We ran PBEsol+DMFT on Mn5HgS2Te4 in P3m1 (on the lattice of Cd5HgS2Te4) and found that its largest lasting magnetic moment of any d shell in the paramagnetic regime is 4.874 μ_B and its largest instantaneous d-electron local moment is 4.886 μ_B. We ran AM05 on Sn3SiGe4 in Cm (uniaxial [001] strain of -1.5%) and found that its average DOS within approximately ±0.2 eV of the Fermi level is 0.103 states/eV per atom. When In2TlSc3Te6 in C2/m is calculated with PET-OMat-S (machine-learned potential), the mean atomic volume is 31.5 Å^3/atom. We ran r2SCAN-L on Sn2YAg in P4/mmm (remark: doubtful) and found that its Fermi-surface average of vF is 6.298 10⁵ m/s. We ran GGA-PBEsol on Zn3Cd3S4Se2 in P3m1 and found that its hole conductivity effective mass (directional harmonic mean) is 0.318 mₑ, its G_VRH is 22.05 GPa, its Young's modulus (Voigt–Reuss–Hill average) is 59.33 GPa, its single-crystal elastic constant C11 is 92.41 GPa and its single-crystal elastic constant C12 is 50.09 GPa. When AlPd2Y in P63/mmc is calculated with optB86b-vdW, the mean atomic volume is 18.6 Å^3/atom. When PtTa in Pmma (uniaxial [001] strain of -1%) is calculated with MACE-MPA-0 (machine-learned potential), the strain-induced change in total energy is 1.637 meV atom⁻¹ and the σ (uniaxial, tension positive) is -3.215 GPa. When CuRbCs4O2Te in P4/mmm (under +2.25% shear between [110] and [001]) is calculated with r²SCAN (remark: without LO-TO splitting), the maximum zone-center phonon frequency (no LO-TO splitting) is 609 cm⁻¹.